Simulation summary

Crystal	Space group	Case	Functional	Average outward relaxation of the first-neighbor shell around the defect [Å]	Largest atomic shift in the host crystal [Å]
Se8 Ta1 W3	P-6m2	neutral Se on the W site (SeW) (site 2 of 2), 36-atom cell	PBE+D3(BJ)	0.131	0.189
Bi4S3Te3	P1	neutral S vacancy (site 2 of 3), 30-atom cell	PBE+D3(BJ)	-0.053	0.416
Al3 Ga2 In1 N6	P3m1	neutral In on the Al site (InAl) (site 2 of 3), 36-atom cell	DFT (PBE)	0.210	0.213
Mo1 N1	P3m1	neutral N monovacancy (VN), 36-atom cell	DFT (PBEsol)	-0.006	0.067
Al1 In1 N3 Sc1	P-3m1	neutral In monovacancy (VIn) (site 2 of 2), 48-atom cell	DFT (r2SCAN)	0.103	0.140
MoSeTe	Cm	neutral Te vacancy (site 4 of 4), 24-atom cell	r2SCAN+rVV10	-0.066	0.071
In1 Nb6 Sn1	Pm-3	neutral In monovacancy (VIn), 32-atom cell	DFT (PBE)	-0.065	0.066
Ba3ZrSn2O9	P-3m1	neutral Sn vacancy, 45-atom cell	DFT (PBEsol)	0.118	0.222
Hg3 S2 Te1	P3m1	neutral Hg on the Te site (HgTe), 24-atom cell	DFT (PBEsol)	0.094	0.189
B2 ScRh	-	neutral Rh monovacancy (VRh), 32-atom cell	DFT (r2SCAN)	-0.039	0.039
Li1 Mg2 Pt1	Fm-3m	neutral Mg monovacancy (VMg), 32-atom cell	DFT (r2SCAN)	-0.445	0.950
Cd1 Te1	I-4m2	neutral Cd monovacancy (VCd), under +0.75% of biaxial strain in the (001) plane, 32-atom cell	DFT (PBEsol)	-0.287	0.287
LiGaS2	Pmn21	neutral S vacancy (next to 3 Ga and 1 Li), 32-atom cell	DFT (PBEsol)	-0.010	0.718
Pb2SSe	P4/mmm	neutral Se-on-Pb antisite (next to 4 S and 2 Se), 32-atom cell	DFT (PBEsol)	0.024	0.320
B20 CrSi	-	neutral Cr monovacancy (VCr), 32-atom cell	DFT (PBEsol)	-0.036	0.207
S2 Sn1 Ta1	P6_3/mmc	neutral Ta monovacancy (VTa), 32-atom cell	DFT (PBEsol)	-0.025	0.116
Ge2 W1	I4/mmm	neutral Ge monovacancy (VGe), 27-atom cell	DFT (PBEsol)	-0.035	0.335
ilmenite-type LiTaO3	-	neutral Ta monovacancy (VTa), 40-atom cell	DFT (PBEsol)	0.304	0.565
Ga4Te3S	P3m1	neutral S-on-Te antisite (site 3 of 3), under -2% of biaxial strain in the (0001) plane, 32-atom cell	PBE+D3(BJ)	-0.092	0.095
Pt2 Si3	P6_3/mmc	neutral Si monovacancy (VSi) (6-fold site), 30-atom cell	DFT (PBEsol)	0.060	0.063
La1 Mn1 Si1	P4/nmm	neutral Si monovacancy (VSi), 24-atom cell	DFT (PBEsol)	-0.116	0.116
Al1 N2 Nb1	P-3m1	neutral Nb on the Al site (NbAl), under +2.4% of biaxial strain in the (0001) plane (on the ordered crystal's own axes), 36-atom cell	DFT (PBE)	0.051	0.052
CdI2-type TiTe2	-	neutral Te monovacancy (VTe), 27-atom cell	r2SCAN+D3(BJ)	0.313	0.321
Al13 Os4	P-1	neutral Al monovacancy (VAl) (site 4 of 7), 34-atom cell	DFT (PBE)	-0.125	0.569